Calculated properties

monoclinic ZrO₂ (space group #14), Ge-Y pair (Ge_Zr–Y_Zr), charge 0, spin 1/2, about C1 symmetry, nucleus: Zr with 7 O at 2.02 to 2.36 Å, 2.12 Å from the atom with the most spin | DD-PBE0 on HSE06 geometries (remark: a lower, rearranged state exists; the isotropic part lacks core polarization) | axial ⁹¹Zr hyperfine coupling b (A∥ = a + 2b) -0.88 MHz